Simulation summary

According to HSE06 (relaxed in HSE06), interstitial hydrogen in amorphous indium magnesium zinc oxide (In:Mg:Zn = 3:1:2) (site mean, EF set to the CBM, μ = ½E(H2)) (remark: a learned potential made the glass; not checked against measurements; some of its traps are shallow in r2SCAN, and may ionise in a larger cell) has an energy required to form the defect in charge state -1 of 0.55 eV.
According to rev-vdW-DF2, adsorbed SiOCH(CH3)2 on Si/Ti-terminated Ti5Si3(0001) (remark: this method missed its lab check; the program warned about an electronic state) has a ΔE_form (ref. CH4(g), H2O(g), SiH4(g), H2(g)) of 0.12 eV.
At the RPBE//rev-vdW-DF2 level, Rh(cyclo[CCH2CH2CHCHCH2CH2CH])* on Rh(100) (remark: the same calculation in rev-vdW-DF2 missed its lab check) shows an E_f [reference phases: Rh(s), CH4(g), H2(g)] of 9.39 eV.
At the RPBE//rev-vdW-DF2 level, CH2N adsorbed on Al/Cu-terminated η2-CuAl(001) (axes b < c < a) (remark: the same calculation in rev-vdW-DF2 missed its lab check) shows an E_f [CH4(g)/NH3(g)/H2(g) reference] of 1.52 eV.
At the rev-vdW-DF2 level, NH2NH adsorbed on the Mo(110) surface precovered with 2.7 × 10^14 N(CH3)2/cm² (slab area 1.12 × 10⁻¹⁴ cm² per cell) (remark: this method missed its lab check on clean surfaces) shows an energy of formation from NH3(g) and H2(g) of -0.15 eV and a shift in adsorption energy vs. the clean surface (positive if weaker) of 0.23 eV.
According to DFT (r2SCAN), interstitial Ge near the interface of HfO2/SiO2 on Si0.75Ge0.25(001) strained to Si (0.9 Å into the Si0.75Ge0.25 from interface 4, the lower (001) face of Si0.75Ge0.25 against SiO2, bonded to 3 O at charge +2, bonded to 2 Si at charge -1, Fermi level at the VBM of Si0.75Ge0.25, against Ge) (remark: one site in one model; not checked against measurements) has a formation energy of the +1 charge state of 2.85 eV, a formation energy of the 0 charge state of 2.07 eV and a formation energy of the -1 charge state of 3.43 eV.
At the rev-vdW-DF2 level, CH2C(CH2)NC* on Si-precovered Ni-terminated δ-Ni2Si(100) (cell axes ordered b < a < c, 7.6 Si per nm²) (slab area 1.05 × 10⁻¹⁴ cm² per cell) (remark: this method missed its lab check on clean surfaces) shows an E_f [CH4(g)/NH3(g)/H2(g) reference] of 5.13 eV and a shift in adsorption energy vs. the clean surface (positive if weaker) of 0.30 eV.
According to DFT (r2SCAN), an As vacancy near the interface of pseudomorphic In0.5Al0.5As on In0.5Ga0.5As(001) (3.7 Å into the In0.5Ga0.5As from interface 1, at a site bonded to 2 Ga + 2 In, Fermi level at the VBM of In0.5Ga0.5As, against grey As) (remark: one site in one model; not converged with the cell's size; not checked against measurements) has a formation energy of the -1 charge state of 3.28 eV.
At the HISS level, O_i near the a-HfO2/a-InGa3Zn2O8 interface (0.3 Å into the amorphous InGa3Zn2O8 from interface 1, bonded to 1 O + 2 Zn at charge +1, bonded to 2 Hf + 2 Zn at charge -2, Fermi level at the VBM of amorphous InGa3Zn2O8, against O2 molecules) (remark: one site in one model; not converged with the cell's size; not checked against measurements) shows a formation energy of the +1 charge state of -1.48 eV.
At the DD-PBE0 level, F_i in a-Ga-Zn-O (Ga:Zn = 1:1) (site where it relaxes to a fluoride ion in the -1 charge state, d(F–Zn) = 2.01, 2.03, 2.43 Å, EF = EC, μ_F = ½E(F2)) (remark: a learned potential made the glass; not checked against measurements; one site in one model; includes a lasting rearrangement of the glass) shows an energy required to form the defect in charge state -1 of -4.85 eV.
According to HSE06 (relaxed in HSE06), interstitial H in amorphous Al-Sn-Zn oxide (Al:Sn:Zn = 1:2:4) (mean over sites, Fermi level at the conduction band minimum, against ½H2) (remark: a learned potential made the glass; not checked against measurements) has an energy required to form the defect in charge state +1 of -0.45 eV and a formation energy E_f of the -1 charge state (-1 state restricted to the hydride) of 0.72 eV.
At the HISS level, carbon substituted for silicon near the interface of SiO2 with the (1-100) face of 4H-SiC (1.3 Å into the amorphous SiO2 from interface 1, at a site bonded to 4 O, Fermi level at the VBM of 4H-SiC, against graphite and Si) (remark: one site in one model; not checked against measurements) shows a formation energy of the +1 charge state of 7.31 eV and a formation energy of the 0 charge state of 7.17 eV.